Compound & Symmetry & Case & Method & Remark & Result \\
\hline
BH⁺ formation from gas-phase BH$_{2}$ (e⁻ + BH$_{2}$ → BH⁺ + H + 2e⁻) & - & - & PBE0-D3(BJ)//ωB97X-D3(BJ) & not checked against measurements & minimum energy thermochemically required for the reaction at 0 K 13.25 eV \\
a-InGaZnO$_{4}$ (low density, 4.75 g/cc) & - & O atom (neighbours In at 2.13 Å (which has 4 O), In at 2.13 Å (5 O), Zn at 2.17 Å (4 O), In at 2.27 Å (5 O); 2.28 Å from the defect) at an O vacancy (charge +2; the missing O was bonded to 3 In and 1 Ga; nearest metals In at 2.4 Å, In at 2.6 Å, Ga at 2.7 Å, In at 3.0 Å and Zn at 3.6 Å) & LAK ΔSCF on r²SCAN geometries & not checked against measurements; a learned potential made the glass; the structure isn't a minimum in HSE06; includes a lasting rearrangement of the glass; without the cell's charged background, about 0.2 eV higher per unit of positive charge & O 1s core-level binding energy shift relative to the O average in the defect-free film 0.27 eV \\
atomic chlorine on Rh(100) & - & Cl coverage 1.7 atoms/nm², lowest-energy site & BEEF-vdW on rescaled rev-vdW-DF2 geometries & the same calculation in rev-vdW-DF2 missed its lab check on pure metals & adsorption energy (Cl taken from gaseous HCl minus ½ H2, negative if exothermic) -1.25 eV \\
LaF3(0001) & - & reaction La* + F* + HBr(g) → LaBr* + HF(g) at a top La atom (originally bonded to 9 F), 1.33 nm² cell & RPBE//r²SCAN+rVV10 & not checked against measurements & reaction energy ΔE for taking up the ligand 0.05 eV \\
isolated Br⁰–Rb⁰ atom pair & - & sign convention: + for a positive Rb end, state: lowest found & scalar-relativistic r²SCAN & - & dipole at 1.3 Å internuclear separation -0.22 D; dipole at 1.4 Å internuclear separation -0.20 D; dipole at 1.5 Å internuclear separation -0.18 D; dipole at 1.6 Å internuclear separation 0.51 D; dipole at 1.8 Å internuclear separation 2.99 D; dipole at 2 Å internuclear separation 5.00 D \\
Zr substituting for one Si atom at a depth of 4.6 Å in Si-terminated NiSi$_{2}$(111) & - & - & rev-vdW-DF2 & - & signed vertical distance of Zr above the clean slab's top atoms -4.52 angstrom; deviation of the zirconium atom from the regular lattice position 0.09 angstrom; nearest-neighbor Zr–Ni distance 2.48 angstrom; nearest-neighbor Zr–Si distance 2.76 angstrom; Bader net atomic charge Q(Zr) 1.39 e; maximum relaxation distance of any host atom 0.31 angstrom \\
($\bar{1}$11) facet of monoclinic HfO$_{2}$ hydroxylated to 2.3 terminal and 2.3 bridging OH sites per nm² & - & band of the umbrella of CH3 bonded to C (one mode per cell) at the reacting site after the step O-H* + ZnEt2 → O-ZnEt* + C2H6, cell area 1.3 nm² & GGA-PBEsol & not checked against measurements; the product may have lower forms & I$_{IR}$ per cell (E ⊥ surface) 0.6 km/mol \\
P42/nmc-phase ZrO$_{2}$ whose cation sites are 12.5% Sc and whose anion sites are 6.25% F & - & unstressed, disorder represented by a single Zr$_{28}$Sc$_{4}$O$_{60}$F$_{4}$ quasirandom cell & r²SCAN & the same calculation in r2SCAN+rVV10 missed its lab check; the tetragonal cell is distorted, and is tetragonal only on average & mean static relative permittivity at constant strain 36.7; smallest principal static relative permittivity, strain-clamped 19.3; intermediate principal static dielectric constant at constant strain 38.4; highest principal component of the static clamped-strain permittivity 52.5 \\
homogeneous gas reaction in which MoCl$_{4}$ oxidatively adds H$_{2}$O to afford MoH(OH)Cl$_{4}$ & - & - & CCSD(T)//ωB97X-D3(BJ) & the same calculation in ωB97M-V missed its lab check on transition metals' reaction enthalpies & ΔH$_{rxn}$ at 298 K 104.4 kJ/mol \\
SiO$_{2}$/4H-SiC structure (polar faces) after nitridation & - & C atom (bonded to 4 Si at 1.87 to 1.93 Å; 1.9 Å from the defect's centre; 1.3 Å into the 4H-SiC from the interface at the Si face (0001) of 4H-SiC) at a Si dangling bond (backed by three C) (charge 0; spin moment 1 μB; 0.7 Å into the 4H-SiC from the interface at the Si face (0001) of 4H-SiC) in a stack & PBEsol ΔSCF on HSE06 geometries & atoms' shifts narrowly missed their lab check; one small model of the interface; the mean of any spin-split line & C 1s chemical shift relative to the same atom in the absence of the defect 0.04 eV \\
AlMe2(OiPr) adsorbed on Si(100)-(2×1), with one Cl on each dimer atom & - & coverage 0.85 per nm², reacted: split into AlC4H10OCl (with Cl from the surface, unbound) and CH3 (on Si), 1 Al-C bond opened & RPBE-D3//r²SCAN+rVV10 & not checked against measurements; counts from the monomer, though the vapour can be largely dimers; other products may be lower & adsorption energy with surface reaction, referenced to the gas-phase molecule (exothermic negative) -1.32 eV \\
transition state of the gas-phase reaction Ru(C2H5)Cp(CO)2 + Si(OH)4 → Ru(OSi(OH)3)(C2H5)(CO)2 + CpH & - & singlet path; second reactant: a molecular model of a silanol, in a model with no Si-H; surface modeled: silica & ωB97X-D3(BJ) & another of the model's groups binds in the highest saddle, which may lie too low & abs(ν$_{imag}$) 1382 1/cm; additional inter-reactant Ru–O bond distance 2.23 angstrom; Mayer bond order of the additional Ru–O bond between the two reactants 0.28; Σq_Hirshfeld (atoms of reactant 1) 0.05 e \\
dehydrated a-SiO$_{2}$ with 1.4 free OH groups per nm² and strained, exposed Si atoms & - & band of the bend of OH bonded to Si (mixed with the Si-O stretch of OH bonded to Si; motion of the slab's own bonds; the higher in wavenumber of 2 such; one mode per cell), cell area 1.5 nm² & r²SCAN+rVV10 & such values missed their lab check in r2SCAN+rVV10; one small patch, and a learned potential made the glass & vibrational frequency in the harmonic approximation 870 1/cm \\
zinc-blende GaAs & F-43m & Ga on As's site, charge +1, spin 3/2, about Td symmetry, nucleus: Ga with 3 As at 2.44 Å and 1 Ga at 2.56 Å, 2.56 Å from the atom with the most spin, mean of 4 alike & HSE06 & the ground state is unsure; the isotropic part lacks core polarization & principal value of A(⁶⁹Ga) closest to zero 35.1 MHz; middle principal value of A(⁶⁹Ga) by magnitude 35.1 MHz; largest-magnitude principal value of the ⁶⁹Ga hyperfine tensor 99.6 MHz \\
zb-Al$_{0.67}$Sc$_{0.33}$N with 12.5% of the cations replaced by Mg and 4.17% of the N sites left vacant for charge compensation & - & unstressed, disorder represented by a single Al$_{26}$Sc$_{16}$Mg$_{6}$N$_{46}$ quasirandom cell & r²SCAN+rVV10 & - & mean atomic charge of Al from Bader analysis 2.47 e; mean atomic charge of Sc from Bader analysis 1.86 e; mean atomic charge of Mg from Bader analysis 1.66 e; mean atomic charge of N from Bader analysis -2.26 e \\
uncovered (111) face of copper & - & surface Cu atom (bonded to H and 9 Cu; level with the adsorbate-free surface's top heavy atom; one of 3 alike) beside reacted Ge2H6 (split into Ge2H5 (on Cu) and H (on Cu)), at a coverage of 1.14/nm² & r²SCAN on r²SCAN+rVV10 geometries & other products may be lower & ground-state QTAIM charge of Cu 0.07 e; q$_{Bader}$(Cu) with the core hole (hole charge included) 0.56 e; range of initial-state Cu 2p3/2 core-level shifts among like atoms (max − min) 0.11 eV \\
elementary step C$_{2}$H$_{6}$* + * → C$_{2}$H$_{5}$* + H* on Mo(111) & - & - & harmonic transition-state theory on optB88-vdW//rev-vdW-DF2 & the same calculation in rev-vdW-DF2 missed its lab check on barriers & log10 of the forward rate constant in s⁻¹ at 200 °C 6.9; log10 of the forward rate constant in s⁻¹ at 300 °C 7.8; log10 of the forward rate constant in s⁻¹ at 400 °C 8.4; log10 of the backward rate constant in site⁻¹ s⁻¹ at 300 °C and unit coverages 4.7; base-10 logarithm of the reactive sticking coefficient at 300 °C -4.0 \\
isolated Ti⁰–Ba⁰ atom pair & - & lowest state identified, spin-unrestricted SCF & scalar-relativistic MP2 & less sure, as one determinant describes the pair poorly; unlike r2SCAN's & net number of unpaired electrons at 1.4 Å 2 \\
Ge-substituted rutile TiO$_{2}$ (1 Ge_Ti per 8-f.u. cell) & - & (101) epilayer on IrO$_{2}$ with no misfit relaxation, P$\bar{1}$ structure, axes of the rutile prototype, monodomain, 0 K, strain held constant & r²SCAN+rVV10 with PBEsol's Born charges and ε∞ & this method missed its lab check; undoped rutile TiO2 comes out much too soft & smallest principal component of the static permittivity tensor 111; median eigenvalue of the static permittivity tensor ε$_{s}$ 142; largest principal zero-frequency dielectric constant 148 \\
otherwise H-terminated Si(001)-(2×1) & - & reaction SnH3* + H* → SnH2* + H2(g) (elimination from an adsorbed fragment; the group's H leaves with the other site's H) at the two atoms of one dimer (Ge-SnH3 and Ge-H), 2.36 nm² supercell & RPBE//r²SCAN+rVV10 & not checked against measurements & reaction energy (to the separated products, at the best site found) 0.69 eV \\
gas-phase ion-pair formation e⁻ + NiF(acac) → Ni(acac)⁺ + F⁻ + e⁻ & - & acac: acetylacetonato & B2GP-PLYP-D3(BJ)//ωB97X-D3(BJ) & not checked against measurements & minimum energy thermochemically required for the reaction at 0 K 8.53 eV \\
reaction NH3* → NH2* + H* on Ru(0001) precovered with 2.0 tmm per nm² & - & 1.02 nm² cell, tmm: trimethylenemethane & rev-vdW-DF2 & not checked against measurements & reaction energy with each species adsorbed separately -0.39 eV \\
electron-impact ion-pair formation from gas-phase Rh(OAc) giving Rh⁺ + OAc⁻ & - & - & ωB97M-V//ωB97X-D3(BJ) & not checked against measurements; an atom's spin-orbit lowering may be too small & minimum energy thermochemically required for the reaction at 0 K 7.73 eV \\
the reaction Al(CH3)2Cl2* → Al(CH3)2Cl* + Cl* on Al-terminated θ-CuAl2(001) & - & - & r²SCAN+rVV10//rev-vdW-DF2 & this method puts whole depositions too far uphill & reaction energy with each species adsorbed separately 0.05 eV \\
WO$_{2}$⁺ formation from gas-phase WO$_{2}$H (e⁻ + WO$_{2}$H → WO$_{2}$⁺ + H + 2e⁻) & - & - & B2GP-PLYP-D3(BJ)//ωB97X-D3(BJ) & not checked against measurements & minimum energy thermochemically required for the reaction at 0 K 11.87 eV \\
Be-substituted polar orthorhombic HfO$_{2}$ with Be on 3.12% of cation sites and 1.56% of the O sites vacant to compensate it & - & zero stress, single Hf$_{31}$BeO$_{63}$ SQS, lowest-energy unconstrained switching path found, 32 f.u. reversed & HSE06 on r²SCAN+rVV10 geometries & not checked against measurements & ferroelectric switching energy barrier 43.7 meV per formula unit \\
*SiF2I2 → *SiFI2 + *F on t-WSi2(112) (tetragonal phase, Si-terminated) & - & - & harmonic transition-state theory on rev-vdW-DF2 & this method missed its lab check on barriers; the surface itself rearranges; a lower path, on which other bonds change too, may exist & log10 of the backward rate constant in site⁻¹ s⁻¹ at 300 °C and unit coverages -5.8 \\
gaseous ZrHCl2 & - & name: dichlorohydridozirconium & ωB97X-D3(BJ) & - & r(Zr-H) 1.863 angstrom; distance from central Zr to ligand Cl 2.335 angstrom; Cl–Zr–Cl angle 126 deg; θ_Cl-Zr-H 117 deg \\
gas-phase dissociative ionization e⁻ + MeOCH2CH2OMe → CH3OCH2CH2O⁺ (as loosely held pieces) + CH3 + 2 e⁻ & - & parent molecule: 1,2-dimethoxyethane & r²SCAN-D4//ωB97X-D3(BJ) & - & minimum energy thermochemically required for the reaction at 0 K 9.23 eV \\
interstitial H in amorphous In-Ga-Zn-O with an In:Ga:Zn atomic ratio of 2:1:3 & - & E$_{F}$ at the CBM, referenced to ½H$_{2}$ & HISS & a learned potential made the glass; not checked against measurements; some of its traps are shallow in r2SCAN, and may ionise in a larger cell & site-to-site variation (standard deviation) of ΔH$_{f}$ for the defect with charge -1 0.40 eV \\
Ir single atom + V_Se(top) in free-standing 1H-MoSe$_{2}$ monolayer & - & deposited from above, final relaxed position, 80 atoms in the periodic sheet & HSE06+rVV10 on r²SCAN+rVV10 geometries & - & highest occupied molecular orbital (HOMO) energy with respect to the vacuum on the atom's side of the sheet -5.54 eV; LUMO energy relative to the vacuum level on the atom's side -4.40 eV \\
bare TiN(100) surface & - & reaction [C5HF6O2]* + MoCl5 → Cl* + [C5HF6O2]MoCl4* at a full inhibitor layer of hexafluoroacetylacetone (enol) (bound by Hhfac → C5HO2F6* + ½ H2; 2.8 per nm²), 1.78 nm² supercell & rev-vdW-DF2//r²SCAN+rVV10 & not checked against measurements; from a constrained structure, not a true saddle & energy of the transition state with respect to the separated reactants 3.10 eV \\